{"formula": "IGZO", "sg": "R3m, #160", "case": "arsenic-for-gallium substitution (AsGa), ordered structure, neutral charge state, defect concentration 1×10²⁰ cm⁻³", "xc": "PBEsol (partly with r²SCAN force constants) + T-matrix and Boltzmann transport", "remark": "the same calculation in r2SCAN missed its lab check; the real, disordered material conducts heat much less well", "avg. phonon-defect relaxation rate 1/τ_def (f = 0.5 THz) [ns⁻¹]": 0.070, "avg. phonon-defect relaxation rate 1/τ_def (f = 1 THz) [ns⁻¹]": 1.4, "avg. phonon-defect relaxation rate 1/τ_def (f = 1.5 THz) [ns⁻¹]": 13, "avg. phonon-defect relaxation rate 1/τ_def (f = 2 THz) [ns⁻¹]": 110, "avg. phonon-defect relaxation rate 1/τ_def (f = 3 THz) [ns⁻¹]": 74, "avg. phonon-defect relaxation rate 1/τ_def (f = 4 THz) [ns⁻¹]": 52}
{"formula": "3C-carborundum", "sg": "F-43m, #216", "case": "phosphorus-for-silicon substitution (PSi), charge state +1, free-carrier scattering neglected, defect concentration 1 × 10²⁰ cm⁻³", "xc": "HSE06 (partly with r²SCAN force constants) + T-matrix and Boltzmann transport", "remark": "the same calculation in r2SCAN missed its lab check on dopants that give free carriers; the defect's scattering is probably a little low", "avg. phonon-defect relaxation rate 1/τ_def (f = 2 THz) [ns⁻¹]": 0.0042, "avg. phonon-defect relaxation rate 1/τ_def (f = 3 THz) [ns⁻¹]": 0.019, "avg. phonon-defect relaxation rate 1/τ_def (f = 4 THz) [ns⁻¹]": 0.062, "avg. phonon-defect relaxation rate 1/τ_def (f = 6 THz) [ns⁻¹]": 0.52, "avg. phonon-defect relaxation rate 1/τ_def (f = 8 THz) [ns⁻¹]": 3.1, "avg. phonon-defect relaxation rate 1/τ_def (f = 12 THz) [ns⁻¹]": 6.1}